According to ωB97M-V/SMD//B3LYP-D4, the intermediate in the aqueous cleavage of the Zn-O bond of Zn(OH)(H2O)2-OSn(OH)3 (a cluster model of an oxide of In, Ga, Zn or Sn, such as IGZO or ITO) by H3PO4 (3 further explicit waters, etchant at 1 mol/L, a path on which the metal first binds the new group; at this point: with the bond whole and a new group other than water on the metal) has a Zn-O WBO (bond to leaving group) of 0.12, a partial charge on the central Zn from IAO population analysis of 1.57 e and an intrinsic atomic orbital (IAO) charge of the departing oxygen of -0.95 e.
At the ωB97M-V/SMD//B3LYP-D4 level, the second intermediate in the aqueous cleavage of the Zn-O bond of Zn(OH)(H2O)2-OIn(OH)2(H2O) (a cluster model of an oxide of In, Ga, Zn or Sn, such as IGZO or ITO) by HF2⁻ (3 further explicit waters, etchant at 1 mol/L, a path on which the metal first binds the new group; at this point: with the bond whole and a new group other than water on the metal) shows a Zn-O WBO (bond to leaving group) of 0.17, a partial charge on the central Zn from IAO population analysis of 1.59 e and an intrinsic atomic orbital (IAO) charge of the departing oxygen of -1.02 e.
At the ωB97M-V/SMD//B3LYP-D4 level, the intermediate in the aqueous cleavage of the Zn-O bond of Zn(OH)(H2O)2-OIn(OH)2(H2O) (a cluster model of an oxide of In, Ga, Zn or Sn, such as IGZO or ITO) by H2O2 (keeping its O-O bond) (3 further explicit waters, etchant at 1 mol/L, a path on which the metal first binds the new group; at this point: with the bond whole and a new group other than water on the metal) shows a Zn-O WBO (bond to leaving group) of 0.12, a partial charge on the central Zn from IAO population analysis of 1.56 e and an intrinsic atomic orbital (IAO) charge of the departing oxygen of -1.02 e.
According to ωB97M-V/SMD//B3LYP-D4, the second transition state in the aqueous cleavage of the Zn-O bond of Zn(OH)(H2O)2-OGa(OH)2(H2O) (a cluster model of an oxide of In, Ga, Zn or Sn, such as IGZO or ITO) by oxalic acid (3 further explicit waters, etchant at 1 mol/L, a path on which the metal first binds the new group; at this point: Zn-O forms) has a Zn-O WBO (bond to leaving group) of 0.15, a partial charge on the central Zn from IAO population analysis of 1.57 e and an intrinsic atomic orbital (IAO) charge of the departing oxygen of -0.95 e.
According to ωB97M-V/SMD//B3LYP-D4, the first transition state in the aqueous cleavage of the Zn-O bond of Zn(OH)(H2O)2-OSn(OH)3 (a cluster model of an oxide of In, Ga, Zn or Sn, such as IGZO or ITO) by H2O2 (keeping its O-O bond) (3 further explicit waters, etchant at 1 mol/L, a path on which the metal first binds the new group; at this point: Zn-O forms) has a Zn-O WBO (bond to leaving group) of 0.15, a partial charge on the central Zn from IAO population analysis of 1.56 e, an intrinsic atomic orbital (IAO) charge of the departing oxygen of -0.98 e and a Wiberg bond order of the Zn–O bond being formed of 0.04.
At the ωB97M-V/SMD//B3LYP-D4 level, the intermediate in the aqueous cleavage of the Zn-O bond of Zn(OH)(H2O)2-OGa(OH)2(H2O) (a cluster model of an oxide of In, Ga, Zn or Sn, such as IGZO or ITO) by H3PO4 (3 further explicit waters, etchant at 1 mol/L, a path on which the metal first binds the new group; at this point: with the bond whole and a new group other than water on the metal) shows a Zn-O WBO (bond to leaving group) of 0.13, a partial charge on the central Zn from IAO population analysis of 1.58 e and an intrinsic atomic orbital (IAO) charge of the departing oxygen of -0.95 e.
According to ωB97M-V/SMD//B3LYP-D4, the transition state in the aqueous cleavage of the Zn-O bond of Zn(OH)(H2O)2-OZn(OH)(H2O)2 (a cluster model of an oxide of In, Ga, Zn or Sn, such as IGZO or ITO) by OH⁻ (3 further explicit waters, etchant at 1 mol/L, hydrolysis; at this point: Zn-O forms and Zn-O breaks) has a Zn-O WBO (bond to leaving group) of 0.05, a partial charge on the central Zn from IAO population analysis of 1.54 e, an intrinsic atomic orbital (IAO) charge of the departing oxygen of -1.10 e and a Wiberg bond order of the Zn–O bond being formed of 0.11.
According to ωB97M-V/SMD//B3LYP-D4, the first intermediate in the aqueous cleavage of the Zn-O bond of Zn(OH)(H2O)2-OZn(OH)(H2O)2 (a cluster model of an oxide of In, Ga, Zn or Sn, such as IGZO or ITO) by H2PO4⁻ (3 further explicit waters, etchant at 1 mol/L, a path on which the metal first binds the new group; at this point: with the bond whole and a new group other than water on the metal) has a Zn-O WBO (bond to leaving group) of 0.16, a partial charge on the central Zn from IAO population analysis of 1.56 e and an intrinsic atomic orbital (IAO) charge of the departing oxygen of -1.08 e.
At the ωB97M-V/SMD//B3LYP-D4 level, the intermediate in the aqueous cleavage of the Zn-O bond of Zn(OH)(H2O)2-OSn(OH)3 (a cluster model of an oxide of In, Ga, Zn or Sn, such as IGZO or ITO) by HCl (3 further explicit waters, etchant at 1 mol/L, its parts already together, a path on which the metal first binds the new group; at this point: with the bond whole and a new group other than water on the metal) shows a Zn-O WBO (bond to leaving group) of 0.13, a partial charge on the central Zn from IAO population analysis of 1.51 e, an intrinsic atomic orbital (IAO) charge of the departing oxygen of -0.98 e and a new-bond Zn–Cl Wiberg index of 0.30.